Task: estimate the DFT-r2SCAN result for rhombohedral AlBHfPbSe<sub>6</sub> [R3] (remark: doubtful: the cell and its end members may not have kept one structure).
Answer: mixing energy relative to PbB<sub>2</sub>HfSe<sub>6</sub> and PbAl<sub>2</sub>HfSe<sub>6</sub> in the R-3 structure 47.55 meV/atom